We ran DFT-HSE06 on a Cr substitutional on Ti in rutile (O$_{2}$Ti) (charge 0, spin 1, about C2 symmetry, nucleus: Ti with 6 O at 1.92 to 2.05 Å, 3.52 Å from the atom with the most spin, mean of 4 alike) (remark: not checked against measurements) and found that its ⁴⁷Ti quadrupolar coupling constant is -19.3 MHz and its asymmetry parameter of the electric-field-gradient (EFG) tensor is 0.48.